Calculated properties

Within HSE06 ΔSCF on r2SCAN+rVV10 geometries, an N atom (in C4H13MoN2; bonded to 2 C and Mo; N-C 1.45 to 1.46 Å, N-Mo 1.89 Å) of the adsorbed product of the step O-Mo(NMe2)3* → O-MoH(NMe2)2* + MeN=CH2 (earlier: Mo(NMe2)4 binds at O-H and loses NMe2 as HNMe2) on OH-terminated α-cristobalite SiO2(101) bearing 4.9 single Si–OH groups per square nanometer (coverage = 0.61/nm2) (remark: its lab check passed, but had no case like this; not fully relaxed in its magnetic state; the product may have lower forms) is found to have a BE(N 1s) relative to E_vac of the surface prior to adsorption (single-line experimental calibration) of 404.56 eV.